Computed values

[DFT-HSE06] PtGaGe (F-43m), Au substituting for Pt, 1 in 8: density of states within about 0.4 eV of the Fermi level = 0.246 states/eV per atom
[DFT-PBEsol] Hf2GaC (R3m), neutral Hf-on-Ga antisite, 28-atom cell, from the pure elements: defect formation energy = 1.82 eV
[BEEF-vdW] MgSc4Ag5 (P4/mmm): density of states within about 0.4 eV of the Fermi level = 0.940 states/eV per atom
[DFT-r2SCAN] Sc3GeN2 (P63/mmc), O substituting for N, 1 in 12: density of states within about 0.4 eV of the Fermi level = 0.219 states/eV per atom
[DFT-PBEsol] Rh8Ni6SnGe (Cmmm) (remark: doubtful): net moment = 0.17 μB per atom
[DFT-PBEsol] Ti3Mo3Ge2Si (P-62m), (10-10) surface, 18.1 Å film: work function = 4.27 eV
[SevenNet-l3i5 (machine-learned potential)] Ga2Te5 (I4/m), point defect Ta_Ga, 1 of 8 replaced: substitution energy = 0.77 eV
[DFT-PBEsol] MnCoGa (100) (I4mm), film thickness 5.9 Å: work function = 4.06 eV
[BEEF-vdW] Cu2InSe2S (Cc), neutral Se vacancy (next to 3 Cu and 1 In), 36-atom cell: density of states within about 0.4 eV of the Fermi level = 0.429 states/eV per atom
[DFT-PBEsol] TaNbSn4 (I422): volume = 21.8 Å³ per atom
[r²SCAN+rVV10] Mn2GeI6 (P-31m), sheet, 2 layers (remark: not the ground state): mean distance to the nearest neighbour = 2.914 Å, height between the outermost atoms = 10.21 Å, mean spacing of the layers = 6.856 Å
[PET-MAD-S 1.6 (machine-learned potential)] La3Bi7 (Cmmm), (010) surface, 13.1 Å film: surface energy = 0.55 J/m²
[r²SCAN+rVV10] TaMo2 (I4/mmm), point defect Fe_Mo, 1 of 18 replaced: density of states within about 0.4 eV of the Fermi level = 0.498 states/eV per atom, spin polarisation near the Fermi level = 12.30 %, net spin moment of the cell = 1.382 μB, largest spin moment on one atom = 2.401 μB
[DFT-PBEsol] Y2PtTe, (11-20) film, about 12 Å thick (on the ordered crystal's own axes) (remark: doubtful: the average over energy may be far from the value at the Fermi level itself, and can even change the other way): density of states within about 0.2 eV of the Fermi level = 0.403 states/eV per atom
[MACE-MPA-0 (machine-learned potential)] Hf3TiV2Ta4C10 (Pm): shear modulus (Hill average) = 204.0 GPa, Young's modulus (Hill average) = 501.2 GPa, highest zone-centre vibration of the computed cell = 709.2 cm⁻¹, energy of mixing from Ti2VTa2C5 and Hf2VTa2C5 in the R3m structure = 7.454 meV/atom, Poisson's ratio (Hill average) = 0.229, longitudinal speed of sound in a polycrystal = 7.103 km/s
[DFT-PBEsol] Hf4Fe (I4/m), (100) surface, 11.5 Å film: surface energy = 2.08 J/m²
[DFT-PBEsol] KTiS2 (R3m), point defect Vac_S^0 (site 2 of 2), 28 atoms per supercell, pure elements as reference: defect formation energy = 3.49 eV
[DFT-r2SCAN] Au3Cu4InSn8 (P3m1): density of states within about 0.4 eV of the Fermi level = 0.379 states/eV per atom
[DFT-r2SCAN] Sr4HfO6 (R-3c), point defect H_i^0, cell size N_atoms = 44 (remark: doubtful): net spin moment of the cell = 0.988 μB
[DFT-HSE06] Na2CdTiO4 (I-4): computed band gap = 4.34 eV
[PET-OMat-S (machine-learned potential)] Zr4Co7Ge6 (Im-3m), point defect Co_Zr^0, 34 atoms per supercell, pure elements as reference: defect formation energy = 3.07 eV
[r²SCAN-L] Mg2SeTe (P3m1): volume = 29.4 Å³ per atom
[r²SCAN+D3(BJ)] Bi2Si3O9 (P63/m), Y substituting for Bi, 1 in 4: substitution energy = -6.07 eV
[DFT (LDA)] WC-type MoN (P-6m2), point defect Sb_Mo, doped with 5.56% antimony: density of states within about 0.4 eV of the Fermi level = 0.526 states/eV per atom
[DFT-PBEsol] HfZr2S6 (P-3m1): volume = 18.4 Å³ per atom
[DFT-HSE06] Y2ScIn2 (100) (P4/mbm), film thickness 7.8 Å: density of states within about 0.2 eV of the Fermi level = 0.724 states/eV per atom
[DFT-HSE06] TiAgZnIn (110) (P4mm), film thickness 8.4 Å (remark: doubtful: it includes the strain energy of another functional's geometry): surface energy = 1.21 J/m²
[DFT-PBEsol] K2V2HF3Cl4 (Fmmm): energy of formation = -1.88 eV per atom
[DFT-PBEsol] Au5In (R32): energy of formation = -0.09 eV per atom
[HSE12s] Y2NiAl4Si2 (I4/mmm), point defect Vac_Y^0, cell size N_atoms = 36: density of states within about 0.4 eV of the Fermi level = 0.275 states/eV per atom
[EAM (force field)] Ta7Mo (I4/mmm): bulk modulus = 198 GPa
[DFT-PBEsol] MgCdO2 (100) (Pmmn), film thickness 9.4 Å: ionization potential = 4.67 eV